Computed values

compound; symmetry; system; functional; remark; result
a single Co adatom on two layers of pseudomorphic Ag on Ru(0001); -; -; r2SCAN+rVV10; "a lower site may have been missed; the adatom is metastable, as it's lower once it enters or rearranges the surface; the adatom is partly embedded, or the surface buckles under it; the added element's arrangement is assumed"; energy change on exchange with a surface atom -0.723 eV
F-decorated Σ3 (111)[11̄0] STGB of BCC W; -; areal solute density 1.44 atoms/nm²; r²SCAN; this method missed its lab check; ΔE_seg of the lowest-energy segregation site vs. the most stable bulk W site (negative = favourable) -3.06 eV
GaN (P63mc) with Sb on 6.25% of the N sites (2.7×10²¹ cm⁻³); -; periodic array of neutral dopants, at the undoped r2SCAN lattice, no spin-orbit coupling; r²SCAN; not checked against measurements; "ΔE_C on doping (host-core aligned) -0.074 eV; fraction of spectral weight preserved at the conduction band edge 78 %; antimony character of the conduction band edge 0.9 %"
amorphous Ga-Zn oxide (Ga:Zn = 1:1); -; "Ga atom (neighbours O at 1.82, 1.86 and 1.95 Å; H at 1.59 Å; nearest metal Zn at 2.95 Å; 1.59 Å from the defect) at an O vacancy holding one H (charge -1; as H on metal; the missing O was bonded to 2 Ga and 1 Zn; nearest metals Ga at 1.9 Å, Zn at 2.1 Å, Ga at 2.6 Å, Zn at 3.0 Å and Zn at 3.1 Å)"; HSE06 on r2SCAN geometries; "such values missed their lab check; a learned potential made the glass; metals trap two of the electrons"; "C_Q (e²qQ/h) of ⁷¹Ga 20.3 MHz; η (EFG) 0.61"
H₃PO₄-induced splitting of TaO(OH)₂-OTaO(OH)₂ (Ta₂O₅ model cluster) at its Ta–O bond under aqueous conditions; -; 1 more explicit water molecule(s), etchant 1 M, mechanism in which the metal first takes up the new group; ωB97M-V/C-PCM//B3LYP-D4; "this method missed its lab check; in ωB97M-V/SMD it lies below a neighboring minimum, so is no barrier from that side; includes the metal's uptake of water; the metal may hold too few waters; forms with a further bridge, which can be much lower, were left out"; free energy of the Ta–O bond-forming transition state TS1 relative to the isolated reactants at 25 °C -67.8 kJ/mol
aqueous conversion of [Y(NO3)(OH)(H2O)5]⁺ (distorted dodecahedral, singlet, ligand bound by 2 O) to [Y(NO3)(OH)(H2O)6]⁺ (dodecahedral, singlet, ligand bound by 1 O); -; "balanced by liquid water; ligand, in any protonation state: nitrate"; PBE0-D3(BJ)/SMD//B3LYP-D4 with no outer waters; not checked against measurements; standard free energy change ΔG° at 25 °C 12.5 kJ/mol
AlGa₃P₄; P4̄3m, #215; Ta interstitial (Taᵢ), alloy with an ordered atomic arrangement; r²SCAN; -; "Ta–P nearest-neighbour bond length for charge +4 2.38 angstrom; Ta–Ga nearest-neighbour bond length for charge +2 2.59 angstrom; Ta–Ga nearest-neighbour bond length for charge +1 2.55 angstrom; Ta–Ga nearest-neighbour bond length for charge 0 2.53 angstrom; Ta–Ga nearest-neighbour bond length for charge -1 2.51 angstrom"
As₂Se₃ in the amorphous state; -; reaction Se-Se + HCl → Se-Cl + H-Se of one molecule with one Se-Se bond, typical single bond, r = 2.33 Å, attacked Se (1 Se, 1 As), leaving Se (1 Se, 1 As, 108° to the bond); r2SCAN+rVV10; "a learned potential made the glass; includes a settling of the glass itself"; zero-point vibrational energy correction to the reaction energy (isolated molecule and bare glass as reactants) 0.04 eV
the first intermediate in the aqueous cleavage of the Ge-O bond of Ge(OH)3-OGe(OH)3 (a cluster model of GeO2) by HF; -; "2 further explicit waters, etchant at 1 mol/L, associative path; at this point: adduct"; ωB97M-V/SMD//B3LYP-D4; -; "Wiberg bond index (WBI) for the Ge-O bond to the departing group 0.58; intrinsic atomic orbital partial charge on the central germanium atom 1.77 e; IAO-derived partial atomic charge on the O being displaced -0.96 e; Wiberg bond index of the newly formed Ge–F bond 0.47"
In-Zn-O in the amorphous phase (In:Zn at. ratio 2:1); -; "Zn atom (bonded to 4 O; 3.73 Å from the defect) at an O vacancy (charge +2; the missing O was bonded to 2 In and 1 Zn; nearest metals In at 2.1 Å, Zn at 2.4 Å, In at 3.0 Å, Zn at 3.0 Å and In at 3.2 Å)"; r²SCAN; "not checked against measurements; a learned potential made the glass; includes a lasting rearrangement of the glass; without the cell's charged background, about 0.2 eV higher per unit of positive charge; with the core hole its sign may differ"; "initial-state Zn 1s binding energy relative to the average for zinc in the defect-free film 0.11 eV; initial-state Zn 1s core-level binding energy shift relative to the same atom in the defect-free structure -0.06 eV"
dimerized Si(100) (2×1) with a monolayer of H, one on each dimer atom; -; "O atom (in C5HCuF6O2; bonded to C and Cu; one of 2 alike) of the adsorbed product of the step Si-H* + Cu(hfac)2 → Si-Cu(hfac)* + Hhfac, θ = 0.85 nm⁻²"; r2SCAN on r2SCAN+rVV10 geometries; "the product may have lower forms; less sure, as electrons probably drifted into a level that the hole pulls down"; "q_Bader(O) with the core hole (hole charge included) -0.72 e; screening electrons gained by the adsorbate with the core hole (Bader count, which overstates charge transfer) 0.27"
surface obtained by adding 29.0 F atoms per nm² to bare Al(111); -; recoil ejection of F from the surface, outermost F atom with 2 F-Al bonds to the surface, recoil along the outward surface normal, 0.83 nm² cell, 0 K; r²SCAN; -; "mean d_F-Al to the surface prior to the kick 1.82 angstrom; q(F) of the kicked atom (Bader partitioning, before recoil) -0.85 e; average Bader charge on the bonded Al neighbours prior to recoil 2.55 e"
polar orthorhombic HfO₂; Pca2₁, #29; C substituting for O paired with a H interstitial (C_O–Hᵢ), charge +1, at a 3-fold site of O, C1 symmetry, local vibrational mode: the highest of 4, mainly a stretch of C-H; RPBE at r2SCAN's lattice; -; harmonic vibrational wavenumber 3012 cm⁻¹
amorphous HfO2 on amorphous InGaZn4O7; -; "O atom (bonded to 3 Zn at 1.97 to 2.08 Å and 1 Hf at 2.12 Å; 2.9 Å from the defect's centre; 0.7 Å into the amorphous InGaZn4O7 from the interface) at an O vacancy (charge +2; 2.7 Å into the amorphous InGaZn4O7 from the interface) in a stack"; PBEsol ΔSCF on HSE06 geometries; "atoms' shifts narrowly missed their lab check; one small model of the interface; includes a wider rearrangement of the stack"; "E_B − ⟨E_B⟩ for O 1s (average taken inside the amorphous InGaZn₄O₇ without the defect) 0.26 eV; initial-state part of ΔE_B(O 1s) w.r.t. the mean E_B of interior sites in amorphous InGaZn₄O₇ with the defect absent 0.17 eV; screening contribution to the O 1s binding-energy shift with respect to the average inside the a-InGaZn₄O₇ without the defect 0.09 eV"
wurtzite GaN; P63mc; As on N's site next to Mn on Ga's site, charge +2, spin 1, about C3v symmetry, nucleus: Ga with 4 N at 1.93 to 1.95 Å, 5.82 Å from the atom with the most spin, mean of 6 alike; HSE06; the isotropic part lacks core polarization; "isotropic hyperfine parameter a(⁶⁹Ga) 2.14 MHz; anisotropic part (A∥ − a_iso)/2 of the ⁶⁹Ga hyperfine interaction 0.08 MHz"
Os; P63/mmc; Cd on Os's site; PBEsol on r2SCAN geometries; not checked against measurements; solution energy of Cd relative to bulk Cd 2.58 eV